Calculated properties

formula, system, theory, remark, IR intensity per cell from the dynamic dipole normal to the surface [km/mol]
α-cristobalite SiO2(101) with 4.9 single silanols per nm², "band of the symmetric Hf-O stretch of O bonded to two Hf (mixed with the symmetric Hf-O stretch of OH bonded to two Hf; one mode per cell) at the reacting site after the step Hf-O-H* + HfCl4 → Hf-O-HfCl3* + HCl (earlier: HfCl4 binds at O-H and loses Cl as HCl, then H2O replaces the grafted group's Cl with OH, releasing HCl (three times)), 1.6 nm² cell", rev-vdW-DF2, "not checked against measurements; the product may have lower forms; less sure, as it couples to atoms that were held", 15